| Formula | Space group | Method | E_form [eV/atom] |
|---|---|---|---|
| Sn2Ni2Ba | C2/m, no. 12 | r2SCAN+rVV10 | -0.4 |